Na2Y5Bi4Se2 [R-3m]
functional: r²SCAN+rVV10
magnetic moment: 0.00 μB per atom